{"compound": "SiC", "space_group": "F4̄3m, cubic", "system": "substitutional Mg on the Si site at the Si-core 90° Shockley partial, Burgers vector 1/6⟨112⟩, line along ⟨110⟩, glide plane (111), core structure: glide set, with the double-period reconstruction, one defect per 12.3 Å of line", "method": "HSE06 on r2SCAN geometries", "remark": "not checked against measurements", "most stable charge state at the dislocation core with the Fermi level at mid-gap [e]": 0.00, "ground-state charge of the defect in bulk material away from the dislocation, E_F at the middle of the band gap [e]": -1, "+2/+1 charge-state transition energy at the dislocation core, referenced to the bulk valence band edge [eV]": 0.94, "+1/0 charge-state transition energy at the dislocation core, referenced to the bulk valence band edge [eV]": 0.94, "0/-2 charge-state transition energy at the dislocation core, referenced to the bulk valence band edge [eV]": 1.96, "(+1/0) transition level above the bulk valence band maximum for the defect in bulk material [eV]": 0.48}
{"compound": "Si", "space_group": "Fd3̄m, cubic", "system": "Be interstitial at the perfect 60° dislocation, Burgers vector 1/2⟨110⟩, line along ⟨110⟩, glide plane (111), core structure: glide set, with a 5/7 ring and its core atoms paired along the line, one defect per 15.4 Å of line", "method": "HSE06 on r2SCAN geometries", "remark": "not checked against measurements", "most stable charge state at the dislocation core with the Fermi level at mid-gap [e]": 0.00, "ground-state charge of the defect in bulk material away from the dislocation, E_F at the middle of the band gap [e]": 1, "(+2/+1) transition level above the bulk valence band maximum for the defect in bulk material [eV]": 0.42, "(+1/0) transition level above the bulk valence band maximum for the defect in bulk material [eV]": 0.89}